With HSE06 on r2SCAN geometries, we obtain for a Zn atom (bonded to 2 O; to 3 O without the defect; 2.26 Å from the defect) at an O vacancy (charge 0; the missing O was bonded to 1 In and 2 Zn; nearest metals In at 1.2 Å, Zn at 2.3 Å, Zn at 2.4 Å, In at 3.0 Å and Zn at 3.1 Å) in non-crystalline In–Ga–Zn oxide with [In]:[Ga]:[Zn] = 2:1:3 (remark: such values missed their lab check; a learned potential made the glass; includes a lasting rearrangement of the glass) a nuclear quadrupole coupling constant C_Q of ⁶⁷Zn of 46.7 MHz.
With r2SCAN with semicore states, we obtain for a Zn atom (bonded to 4 O at 1.87 to 2.04 Å) in non-crystalline InGaZnO4 (defect-free, melt-quenched sample 7) (remark: such values missed their lab check; a learned potential made the glass) a nuclear quadrupole coupling constant C_Q of ⁶⁷Zn of -24.4 MHz.
Calculations on a Zn atom (bonded to 5 O; 3.77 Å from the defect) at interstitial H (charge -1; as H on metal; nearest metals Ga at 1.6 Å, Zn at 2.5 Å, Ga at 2.7 Å, In at 2.9 Å and In at 3.3 Å) in amorphous In-Ga-Zn oxide (In:Ga:Zn = 1:4:1) with r²SCAN (remark: such values missed their lab check; a learned potential made the glass; usually not the lowest form at this charge) yield a nuclear quadrupole coupling constant C_Q of ⁶⁷Zn of 24.3 MHz and an EFG tensor asymmetry of 0.26.
With r2SCAN with semicore states, we obtain for a Zn atom (bonded to 4 O at 1.88 to 2.08 Å) (the highest in coupling of 3 such) in amorphous In-Ga-Zn oxide (In:Ga:Zn = 1:1:4) (defect-free, quenched sample 2) (remark: such values missed their lab check; a learned potential made the glass) a nuclear quadrupole coupling constant C_Q of ⁶⁷Zn of 23.5 MHz.
With LAK on r2SCAN geometries, we obtain for a Zn atom (bonded to 4 O at 1.93 to 2.05 Å) (the higher in coupling of 2 such) in non-crystalline In–Ga–Zn oxide with [In]:[Ga]:[Zn] = 1:3:2 (defect-free, melt-quenched sample 2) (remark: such values missed their lab check; a learned potential made the glass) a nuclear quadrupole coupling constant C_Q of ⁶⁷Zn of 26.0 MHz.
With LAK on r2SCAN geometries, we obtain for a Zn atom (bonded to 4 O; 3.31 Å from the defect) at an O vacancy (charge 0; the missing O was bonded to 1 In and 4 Zn; nearest metals Zn at 1.7 Å, Zn at 1.7 Å, In at 2.3 Å, Zn at 2.3 Å and Zn at 2.4 Å) in amorphous In-Zn oxide (In:Zn = 1:5) (remark: such values missed their lab check; a learned potential made the glass; it may ionize in a larger cell) a nuclear quadrupole coupling constant C_Q of ⁶⁷Zn of 9.8 MHz.
With LAK on r2SCAN geometries, we obtain for a Zn atom (bonded to 4 O; 3.72 Å from the defect) at an O vacancy (charge 0; the missing O was bonded to 4 Zn; nearest metals Zn at 1.5 Å, Zn at 1.5 Å, Zn at 1.8 Å, Ga at 2.9 Å and Zn at 3.0 Å) in amorphous ternary oxide containing gallium and zinc in a mole ratio of 1 to 2 (remark: such values missed their lab check; a learned potential made the glass) a nuclear quadrupole coupling constant C_Q of ⁶⁷Zn of -8.9 MHz.
Calculations on a Zn atom (bonded to 4 O; 4.00 Å from the defect) at an O vacancy holding two H (charge 0; as two H on metals; the missing O was bonded to 2 In and 1 Ga; nearest metals Ga at 1.8 Å, In at 2.1 Å, Zn at 3.0 Å, In at 3.2 Å and Zn at 3.4 Å) in non-crystalline In–Ga–Zn oxide with [In]:[Ga]:[Zn] = 5:1:6 with LAK on r2SCAN geometries (remark: such values missed their lab check; a learned potential made the glass; includes a lasting rearrangement of the glass) yield a nuclear quadrupole coupling constant C_Q of ⁶⁷Zn of 21.5 MHz.
Calculations on a Zn atom (bonded to 4 O; 3.64 Å from the defect) at an O vacancy (charge +2; the missing O was bonded to 3 In and 1 Zn; nearest metals Zn at 2.1 Å, In at 2.2 Å, In at 2.8 Å, In at 2.9 Å and Ga at 3.1 Å) in non-crystalline In–Ga–Zn oxide with [In]:[Ga]:[Zn] = 2:1:1 with r²SCAN (remark: such values missed their lab check; a learned potential made the glass; includes a lasting rearrangement of the glass; the sign means little, as η is near 1) yield a nuclear quadrupole coupling constant C_Q of ⁶⁷Zn of -22.6 MHz and an EFG tensor asymmetry of 0.97.
With r²SCAN, we obtain for a Zn atom (bonded to 6 O at 2.00 to 2.46 Å) in non-crystalline In–Ga–Zn oxide with [In]:[Ga]:[Zn] = 2:3:1 (defect-free, melt-quenched sample 1) (remark: such values missed their lab check; a learned potential made the glass) a nuclear quadrupole coupling constant C_Q of ⁶⁷Zn of 22.0 MHz and an EFG tensor asymmetry of 0.50.
With LAK on r2SCAN geometries, we obtain for a Zn atom (bonded to 5 O at 1.94 to 2.18 Å) in amorphous In-Ga-Zn oxide (In:Ga:Zn = 1:1:2) (defect-free, quenched sample 4) (remark: such values missed their lab check; a learned potential made the glass) a nuclear quadrupole coupling constant C_Q of ⁶⁷Zn of -11.9 MHz.
Calculations on a Zn atom (bonded to 5 O; 3.50 Å from the defect) at an O vacancy holding two H (charge 0; as two H on metals; the missing O was bonded to 1 In, 1 Ga and 2 Zn; nearest metals Ga at 1.8 Å, Zn at 1.8 Å, Zn at 2.5 Å, In at 2.9 Å and Zn at 3.5 Å) in non-crystalline In–Ga–Zn oxide with [In]:[Ga]:[Zn] = 1:3:6 with LAK on r2SCAN geometries (remark: such values missed their lab check; a learned potential made the glass; includes a lasting rearrangement of the glass) yield a nuclear quadrupole coupling constant C_Q of ⁶⁷Zn of 13.8 MHz.